DFT results

gaseous AuI, name: gold monoiodide | r2SCAN-D4//ωB97X-D3(BJ) (remark: not checked against measurements; includes a large, rough spin-orbit shift) | vertical ionization energy 9.04 eV | adiabatic ionization energy 9.04 eV
gaseous MoCp(OMe)2, name: (cyclopentadienyl)dimethoxomolybdenum | r2SCAN-D4//ωB97X-D3(BJ) (remark: not checked against measurements) | vertical ionization energy 5.91 eV | adiabatic ionization energy 5.70 eV | adiabatic electron affinity 0.75 eV | anion vertical detachment energy 0.95 eV
gaseous MoO(NH2)2, name: diamidooxomolybdenum | ωB97M-V//ωB97X-D3(BJ) (remark: not checked against measurements; a ground state's spin is unsure) | vertical ionization energy 7.18 eV | adiabatic ionization energy 7.13 eV | vertical electron affinity 0.06 eV | adiabatic electron affinity 0.91 eV
gaseous NsBu2, name: di-sec-butylaminyl radical | PBE0-D3(BJ)//ωB97X-D3(BJ) (remark: not checked against measurements) | vertical ionization energy 8.58 eV | adiabatic ionization energy (the cation is rearranged) 4.53 eV | vertical electron affinity 0.42 eV | anion vertical detachment energy 0.82 eV
gaseous Ga(Me-amd), name: (N,N'-dimethylacetamidinato)gallium | r2SCAN-D4//ωB97X-D3(BJ) (remark: not checked against measurements) | vertical ionization energy 7.34 eV | adiabatic ionization energy 7.15 eV
gaseous NCl3, name: nitrogen trichloride | CCSD(T)//ωB97X-D3(BJ) | vertical ionization energy 10.44 eV
gaseous AsO2, name: arsenic dioxide | ωB97M-V//ωB97X-D3(BJ) (remark: not checked against measurements; spin-contaminated) | vertical ionization energy 11.38 eV
gaseous LaCl2Br, name: bromodichlorolanthanum | ωB97M-V//ωB97X-D3(BJ) | vertical ionization energy 10.58 eV